Calculations on tetragonal IrCoGe4 (P4/mmm) with HSE06 yield an electronic DOS in a window of about ±0.2 eV centered on the Fermi energy of 0.277 states/eV per atom.
Calculations on the (1 0 0) surface plane of MnP-type RhAs (11.2 Å thick layer) with TM yield an electronic DOS in a window of about ±0.2 eV centered on the Fermi energy of 0.631 states/eV per atom.
Calculations on the (0 0 1) surface plane of orthorhombic WAg (Cmme) (9.3 Å thick layer) with OFR2 yield an electronic DOS in a window of about ±0.2 eV centered on the Fermi energy of 0.595 states/eV per atom.
Calculations on the (1 0 0) surface plane of tetragonal LaCoNiP2 (I-4m2) (7.6 Å thick layer) with r²SCAN+rVV10 yield an electronic DOS in a window of about ±0.2 eV centered on the Fermi energy of 0.537 states/eV per atom, a spin polarisation of the electronic states near the Fermi level of 16.13 % and a largest on-site spin moment of 1.022 μ_B.
With optPBE-vdW, we obtain for the (1 0 0) surface plane of tetragonal Ti3Sn (I4/mmm) (8.0 Å thick layer) an electronic DOS in a window of about ±0.2 eV centered on the Fermi energy of 1.253 states/eV per atom.
With r²SCAN+SOC, we obtain for the (10-10) surface plane of hexagonal Ca2Pd3Sb (P63/mmc) (4.8 Å thick layer) an electronic DOS in a window of about ±0.2 eV centered on the Fermi energy of 0.622 states/eV per atom.
With r2SCAN, we obtain for the (1 1 0) surface plane of tetragonal Ti2TaMo3 (P4mm) (6.7 Å thick layer) an electronic DOS in a window of about ±0.2 eV centered on the Fermi energy of 0.919 states/eV per atom.
With rVV10, we obtain for a 2D sheet of monoclinic VPtS4 (C2/m) (1L) an electronic DOS in a window of about ±0.2 eV centered on the Fermi energy of 0.280 states/eV per atom, a spin polarisation of the electronic states near the Fermi level of 82.73 % and a largest on-site spin moment of 0.971 μ_B.
With optB86b-vdW, we obtain for monoclinic SnGe4C (Cm) an electronic DOS in a window of about ±0.2 eV centered on the Fermi energy of 0.104 states/eV per atom.
With r2SCAN, we obtain for a (100) film of In8Al (about 10 Å thick) an electronic DOS in a window of about ±0.2 eV centered on the Fermi energy of 0.456 states/eV per atom.
Calculations on hexagonal ordered ScP0.5As0.5 (P63/mmc) with AM05 yield an electronic DOS in a window of about ±0.2 eV centered on the Fermi energy of 0.170 states/eV per atom.
With r²SCAN+SOC, we obtain for cubic NpTe (Fm-3m) an electronic DOS in a window of about ±0.2 eV centered on the Fermi energy of 2.149 states/eV per atom, a largest on-site spin moment of 3.937 μ_B and a maximum magnitude of the site-projected orbital moment of 1.794 μ_B.